We ran PET-OMat-S (machine-learned potential) on Cd4TaNbN6 [C2] and found that its G_Hill is 33.24 GPa, its isotropic Young's modulus in the Voigt–Reuss–Hill (VRH) scheme is 91.11 GPa, its νH is 0.371, its polycrystalline longitudinal sound velocity is 4.714 km s⁻¹, its transverse sound velocity vt of the polycrystalline aggregate is 2.137 km s⁻¹ and its Debye temperature derived from elastic moduli is 288.6 K. When TaNb3B3C [Cm] is calculated with PET-OMat-S (machine-learned potential), the G_Hill is 160.2 GPa, the isotropic Young's modulus in the Voigt–Reuss–Hill (VRH) scheme is 402.6 GPa, the highest zone-center phonon frequency of the computed cell is 604.4 cm⁻¹, the νH is 0.257, the polycrystalline longitudinal sound velocity is 7.268 km s⁻¹ and the transverse sound velocity vt of the polycrystalline aggregate is 4.160 km s⁻¹. When tetragonal V2HfCaO8 [I-4m2, tetragonal] is calculated with PBEsol, the G_Hill is 55.93 GPa, the isotropic Young's modulus in the Voigt–Reuss–Hill (VRH) scheme is 149.0 GPa, the elastic constant C11 is 264.8 GPa, the elastic constant C12 is 56.21 GPa and the elastic constant C13 is 91.61 GPa. We ran PET-OMAD-S (machine-learned potential) on hexagonal ZnY2Ge3 [P-6m2, hexagonal] and found that its G_Hill is 35.52 GPa, its isotropic Young's modulus in the Voigt–Reuss–Hill (VRH) scheme is 92.64 GPa, its νH is 0.304, its polycrystalline longitudinal sound velocity is 4.458 km s⁻¹, its transverse sound velocity vt of the polycrystalline aggregate is 2.365 km s⁻¹ and its Debye temperature derived from elastic moduli is 289.4 K. We ran PBEsol on cubic ZnLiSb [F-43m, cubic] and found that its G_Hill is 28.97 GPa, its isotropic Young's modulus in the Voigt–Reuss–Hill (VRH) scheme is 72.20 GPa, its elastic constant C11 is 76.86 GPa, its elastic constant C12 is 32.60 GPa and its elastic constant C44 is 34.70 GPa. We ran MACE-MPA-0 (machine-learned potential) on orthorhombic Al6RhNi3 [Amm2, orthorhombic] and found that its G_Hill is 39.13 GPa, its isotropic Young's modulus in the Voigt–Reuss–Hill (VRH) scheme is 108.3 GPa, its highest zone-center phonon frequency of the computed cell is 386.9 cm⁻¹, its energy of mixing ΔE_mix (reference states: Ni2Al3 and Rh2Al3, both in space group I4/mmm) is 11.22 meV atom⁻¹, its νH is 0.384 and its polycrystalline longitudinal sound velocity is 6.076 km s⁻¹. We ran SevenNet-0 (machine-learned potential) on Ag3VS2Se2 [Cmm2] and found that its G_Hill is 5.86 GPa, its isotropic Young's modulus in the Voigt–Reuss–Hill (VRH) scheme is 15.73 GPa, its νH is 0.343, its polycrystalline longitudinal sound velocity is 2.374 km s⁻¹, its transverse sound velocity vt of the polycrystalline aggregate is 1.162 km s⁻¹ and its Debye temperature derived from elastic moduli is 127.1 K. When tetragonal MgPb2S2Se [I4/mmm, tetragonal] is calculated with PET-MAD-S 1.6 (machine-learned potential), the G_Hill is 16.83 GPa, the isotropic Young's modulus in the Voigt–Reuss–Hill (VRH) scheme is 45.37 GPa, the elastic constant C11 is 90.19 GPa, the elastic constant C12 is 47.42 GPa, the elastic constant C13 is 20.34 GPa and the elastic constant C33 is 92.40 GPa. We ran PBEsol on Cs2Pt3Se4 [Fmmm] and found that its G_Hill is 8.47 GPa, its isotropic Young's modulus in the Voigt–Reuss–Hill (VRH) scheme is 22.40 GPa, its νH is 0.322, its polycrystalline longitudinal sound velocity is 2.077 km s⁻¹ and its transverse sound velocity vt of the polycrystalline aggregate is 1.064 km s⁻¹. We ran PBEsol on tetragonal ordered Cs0.25Rb0.75CaAs0.5Sb0.5 [I4mm, tetragonal] and found that its G_Hill is 10.59 GPa, its isotropic Young's modulus in the Voigt–Reuss–Hill (VRH) scheme is 27.01 GPa, its highest zone-center phonon frequency of the computed cell is 235.0 cm⁻¹, its energy of mixing ΔE_mix (reference states: Cs2Ca2AsSb and Rb2Ca2AsSb, both in space group P4mm) is 1.303 meV atom⁻¹, its νH is 0.275 and its polycrystalline longitudinal sound velocity is 3.125 km s⁻¹. We ran rVV10+SOC on hexagonal TlY2CsTe4 [P-6m2, hexagonal] and found that its G_Hill is 17.16 GPa, its isotropic Young's modulus in the Voigt–Reuss–Hill (VRH) scheme is 43.64 GPa, its elastic constant C11 is 50.41 GPa, its elastic constant C12 is 20.38 GPa and its elastic constant C13 is 22.13 GPa. We ran PET-OMAD-S (machine-learned potential) on triclinic TaCsOBrCl3 [P1, triclinic] and found that its G_Hill is 8.26 GPa, its isotropic Young's modulus in the Voigt–Reuss–Hill (VRH) scheme is 20.08 GPa, its νH is 0.215, its polycrystalline longitudinal sound velocity is 2.303 km s⁻¹, its transverse sound velocity vt of the polycrystalline aggregate is 1.387 km s⁻¹ and its Debye temperature derived from elastic moduli is 149.5 K. We ran PBEsol on Mn2VO4 [C2/m] (remark: not the ground state) and found that its G_Hill is 32.52 GPa, its isotropic Young's modulus in the Voigt–Reuss–Hill (VRH) scheme is 91.18 GPa, its largest atomic spin magnetic moment is 3.822 μ_B, its νH is 0.402, its polycrystalline longitudinal sound velocity is 6.610 km s⁻¹ and its transverse sound velocity vt of the polycrystalline aggregate is 2.678 km s⁻¹. We ran SevenNet-l3i5 (machine-learned potential) on YCuAl2 [Cmcm] (remark: doubtful: it relaxed to a cell whose proportions differ from the given one's by over 8%) and found that its G_Hill is 24.08 GPa, its isotropic Young's modulus in the Voigt–Reuss–Hill (VRH) scheme is 66.16 GPa, its νH is 0.374, its polycrystalline longitudinal sound velocity is 5.066 km s⁻¹, its transverse sound velocity vt of the polycrystalline aggregate is 2.275 km s⁻¹ and its Debye temperature derived from elastic moduli is 289.3 K. When monoclinic MnTi7Ge4 [C2/m, monoclinic] is calculated with PET-OMat-S (machine-learned potential), the G_Hill is 57.28 GPa, the isotropic Young's modulus in the Voigt–Reuss–Hill (VRH) scheme is 151.3 GPa, the highest zone-center phonon frequency of the computed cell is 353.6 cm⁻¹, the νH is 0.321, the polycrystalline longitudinal sound velocity is 6.012 km s⁻¹ and the transverse sound velocity vt of the polycrystalline aggregate is 3.087 km s⁻¹. We ran PET-OMAD-S (machine-learned potential) on MgScPtCu [F-43m] and found that its G_Hill is 39.47 GPa, its isotropic Young's modulus in the Voigt–Reuss–Hill (VRH) scheme is 105.7 GPa, its elastic constant C11 is 135.6 GPa, its elastic constant C12 is 95.59 GPa, its elastic constant C44 is 62.11 GPa and its νH is 0.338. When tetragonal Ni2MoVZr2Hf2 [I4mm, tetragonal] is calculated with PET-OMat-S (machine-learned potential), the G_Hill is 39.35 GPa, the isotropic Young's modulus in the Voigt–Reuss–Hill (VRH) scheme is 106.8 GPa, the highest zone-center phonon frequency of the computed cell is 212.3 cm⁻¹, the energy of mixing ΔE_mix (reference states: HfZrMoNi and HfZrVNi, both in space group P4mm) is -7.210 meV atom⁻¹, the νH is 0.356 and the polycrystalline longitudinal sound velocity is 4.286 km s⁻¹. When hexagonal MgO [P63/m, hexagonal] is calculated with PET-OMAD-S (machine-learned potential), the G_Hill is 32.57 GPa, the isotropic Young's modulus in the Voigt–Reuss–Hill (VRH) scheme is 87.52 GPa, the elastic constant C11 is 123.2 GPa, the elastic constant C12 is 59.91 GPa, the elastic constant C13 is 82.46 GPa and the elastic constant C33 is 166.7 GPa. As measured, MgO (Fm-3m) has a shear modulus of 130 GPa and a Young's modulus of 315 GPa (ceramic, 298 K, typical value). When trigonal GaIn6LuN8 [P3m1, trigonal] is calculated with PBEsol, the G_Hill is 53.06 GPa, the isotropic Young's modulus in the Voigt–Reuss–Hill (VRH) scheme is 141.1 GPa, the elastic constant C11 is 215.9 GPa, the elastic constant C12 is 105.3 GPa and the elastic constant C13 is 93.08 GPa. When tetragonal InAgCa2 [P4/mmm, tetragonal] is calculated with PET-OMat-S (machine-learned potential), the G_Hill is 16.68 GPa, the isotropic Young's modulus in the Voigt–Reuss–Hill (VRH) scheme is 43.17 GPa, the elastic constant C11 is 50.92 GPa, the elastic constant C12 is 18.17 GPa, the elastic constant C13 is 33.11 GPa and the elastic constant C33 is 47.91 GPa. We ran SevenNet-0 (machine-learned potential) on triclinic Sn2Ge7CSi2 [P1, triclinic] and found that its G_Hill is 16.13 GPa, its isotropic Young's modulus in the Voigt–Reuss–Hill (VRH) scheme is 43.95 GPa, its highest zone-center phonon frequency of the computed cell is 591.3 cm⁻¹, its νH is 0.362, its polycrystalline longitudinal sound velocity is 3.859 km s⁻¹ and its transverse sound velocity vt of the polycrystalline aggregate is 1.792 km s⁻¹. When CdCN2 [R-3m] is calculated with PET-OMAD-S (machine-learned potential), the G_Hill is 21.48 GPa, the isotropic Young's modulus in the Voigt–Reuss–Hill (VRH) scheme is 59.82 GPa, the νH is 0.392, the polycrystalline longitudinal sound velocity is 4.999 km s⁻¹, the transverse sound velocity vt of the polycrystalline aggregate is 2.105 km s⁻¹ and the Debye temperature derived from elastic moduli is 301.0 K. When TlCuHfSe3 [Cmcm] is calculated with PET-OMAD-S (machine-learned potential), the G_Hill is 23.62 GPa, the isotropic Young's modulus in the Voigt–Reuss–Hill (VRH) scheme is 60.36 GPa, the νH is 0.278, the polycrystalline longitudinal sound velocity is 3.034 km s⁻¹, the transverse sound velocity vt of the polycrystalline aggregate is 1.682 km s⁻¹ and the Debye temperature derived from elastic moduli is 197.2 K. When tetragonal Al2AuTi [P4/mmm, tetragonal] is calculated with SevenNet-0 (machine-learned potential), the G_Hill is 33.40 GPa, the isotropic Young's modulus in the Voigt–Reuss–Hill (VRH) scheme is 92.38 GPa, the elastic constant C11 is 165.9 GPa, the elastic constant C12 is 120.6 GPa, the elastic constant C13 is 109.8 GPa and the elastic constant C33 is 171.8 GPa.